DFT results

| crystal | space group | method | result |
|---|---|---|---|
| MgHf3Ru4 | P4/mmm | r²SCAN | C11 359 GPa; C12 106 GPa; C13 93.0 GPa; C33 308 GPa; C44 73.3 GPa; C66 89.0 GPa |
| BaCaLaSbO6 | P-1, triclinic | r²SCAN | C11 191 GPa; C12 119 GPa; C13 79.0 GPa; C22 189 GPa; C23 95.9 GPa; C33 205 GPa |
| La2PdSn6 | Amm2, orthorhombic | r²SCAN | C11 99.3 GPa; C12 43.1 GPa; C13 38.5 GPa; C22 114 GPa; C23 38.4 GPa; C33 129 GPa |
| MgOs3B4 | Cmcm | r²SCAN | C11 551 GPa; C12 179 GPa; C13 122 GPa; C22 509 GPa; C23 195 GPa; C33 558 GPa |